DFT results

* CaAlTaO5 (C2/c), neutral Ca vacancy, Ca-rich: r²SCAN formation energy 10.69 eV
* Ba$_2$YGaS$_5$ (P$\bar{1}$, no. 2), neutral v$_{Ga}$ defect, in the gallium-rich limit: r2SCAN+rVV10 formation energy 4.41 eV
* Co$_2$RuGa$_3$ (P4/mmm, no. 123), neutral v$_{Ru}$ defect, in the ruthenium-rich limit: r²SCAN formation energy 0.75 eV
* Ca$_3$NbN$_3$ (Cmcm, no. 63), neutral v$_{N}$ defect, 8g site at (0.2, 0.62, 0.25), under N-rich conditions: r²SCAN formation energy 3.91 eV